Calculated properties

formula & system & functional & remark & result \\
\hline
tetragonal (P42/nmc) HfO2 with W on 12.5% of the cation sites and compensating vacancies on 6.25% of the cation sites & stress-free, one quasi-random Hf26W4O64 cell & r²SCAN+rVV10 & the tetragonal cell is distorted, and is tetragonal only on average & effective coordination number of W 5.5; mean bond length of W 1.897 Å; effective coordination number of Hf 6.7; mean bond length of Hf 2.135 Å; effective coordination number of O 3.0; mean bond length of O 2.085 Å \\
half-Heusler MgNiSb & - & r²SCAN + Boltzmann transport & this method missed its lab check & electron mean free path at 295 K, as ρλ over the phonon-limited resistivity 12.2 nm; current-weighted electron mean free path at 295 K 13.3 nm \\